Crystal	System	Theory	Remark	Result
low-density a-InGaZnO4 model with ρ = 5.53 g·cm⁻³	In atom (bonded to 4 O at 2.01 to 2.12 Å), non-defective cell, melt-quench realization 5	HSE06 on r2SCAN geometries	such values missed their lab check, which had only other elements; a learned potential made the glass	nuclear quadrupole interaction constant C_Q(¹¹⁵In) -291 MHz
gaseous SnCl3(NiPr2)⁻	doublet, anion of: trichloro(diisopropylamido)tin	ωB97X-D3(BJ)	-	∠(Cl–Sn–N)_max 102 °
Hf0.5Zr0.5O2 (polar orthorhombic Pca2₁) doped with Ca on 3.12% of the cation sublattice and charge-balanced by vacancies on 1.56% of O sites	(001) film, +1% biaxial strain, Zr16Hf15CaO63 SQS cell, homogeneous polarization switching via the tetragonal phase	DFT-PBEsol	not checked against measurements; the tetragonal structure is no minimum here, so the path may pass by others	energy difference between the reversed and initial states at fixed dopant positions 13.8 meV per formula unit; ½ΔP on switching, c-axis component 46.5 μC cm⁻²
gas-phase reaction Sb(SiMe3)3 → Sb(SiMe3)2 + SiMe3	-	PBE0-D3(BJ)	-	Sb-Si bond length to the leaving ligand in the reactant 2.568 angstrom; total Wiberg-Mayer bond order to the leaving ligand 0.94; reciprocal of the compliance constant of the bond that breaks 134 N/m; total Bader charge of the departing ligand in the reactant complex 0.15 e; De to unrelaxed fragments 276 kJ/mol
bare W(110)	one impact of a neutral 5 eV Cl atom, incident along the normal, aimed at a point 0.1 Å from the highest W atom, on a line that passes 0.10 Å from W at the top and 1.48 Å from W 2.1 Å below the top, slab at 0 K, at the moment of the greatest force on the projectile	PBEsol on r2SCAN geometries	not checked against measurements; one trajectory, not a mean	potential energy V (zero for the slab at rest with the projectile far away) 3.79 eV
the reactant complex of the gas-phase abstraction MoO2Cl2 + SiCl3 → MoO2Cl + SiCl4	doublet	ωB97X-D3(BJ)	-	Mo-Cl internuclear distance for the bond broken in going from reactants to products 2.24 angstrom; Mayer bond order for the molybdenum–chlorine bond that undergoes cleavage in the reaction 1.03; r(Si–Cl) for the bond made in the reaction 4.42 angstrom; MBO of the Si–Cl bond that forms in the reaction 0.00
a free-standing (101) film of 4 cation layers cut from anatase (I41/amd) TiO2	2×1 cell, with 2 × (O replaced by NH) on each face per 39 Å² cell	r2SCAN+rVV10	not checked against measurements	mean metal–ligand bond distance ⟨d⟩ in metal layer 1 numbered from the surface and averaged over the two faces 1.932 angstrom; mean metal–ligand bond distance ⟨d⟩ in metal layer 2 numbered from the surface and averaged over the two faces 1.947 angstrom
otherwise uncovered (10-10) surface of InN	reaction Mg(C5H5)2(g) + NH2* → NH(MgC5H5)* + C5H6(g) (exchange with a surface group; the two bonds swap partners) at a surface In atom, H on an adjacent N, 1.61 nm² surface cell	rev-vdW-DF2//r2SCAN+rVV10	not checked against measurements; the surface rearranged as it relaxed	reaction energy with both reactants and products at infinite separation -0.38 eV; product-complex energy relative to the separated reactants (products adsorbed, not yet desorbed) -1.27 eV; desorption energy of the volatile product 0.90 eV
solid Nb(C8H9S)5 (C8H9S has SMILES Cc1cccc(C)c1[S-])	molecular crystal, space group P-1, 2 formula units per primitive cell	rev-vdW-DF2	this method missed its lab check on differences between like compounds; this functional's sublimation energies depend on the pseudopotentials	E_sub (no ZPE or thermal corrections) 222.9 kJ/mol; approximate solid-to-gas enthalpy change at 298 K (static energy change − 2RT) 218.0 kJ/mol; negative of the intermolecular lattice energy 234.1 kJ/mol; molecular relaxation energy (gas-phase minimum minus isolated molecule at its crystal geometry) -11.2 kJ/mol
Langmuir–Hinshelwood step cyclo[C(CHCH2)CHCHCHCH](a) + O(a) → cyclo[C(CHCH)CHCHCHCH](a) + OH(a) over Ru(0001)	-	rev-vdW-DF2	-	r(C···H) of the scissile bond in the transition structure 1.57 angstrom; H···O distance in the TS geometry (bond making) 1.29 angstrom; imaginary frequency of the transition state (magnitude, rigid slab) 1648 cm^-1; net atomic Bader charges summed over the adsorbate in the transition state -1.31 e; ZPE correction to Ea,fwd -0.15 eV
CH2CCH2 adsorbed on Mo(321)	-	r2SCAN+rVV10//rev-vdW-DF2	the same calculation in rev-vdW-DF2 missed its lab check	adsorption energy E_ads (negative = bound) -3.38 eV; formation energy relative to CH4(g) and H2(g) 1.82 eV
hydroxylated (-111)-oriented monoclinic HfO2 surface with 2.3 × 10¹⁴ terminal and 2.3 × 10¹⁴ bridging OH per cm²	band of the umbrella of CH3 bonded to O (3 modes per cell) at the reacting site after the step O-H* + Hf(OMe)4 → O-Hf(OMe)3* + MeOH, slab model with a cell area of 1.3 nm²	rev-vdW-DF2	such values missed their lab check in r2SCAN+rVV10; the product may have lower forms	intensity-weighted band center in the harmonic approximation 1414 cm^-1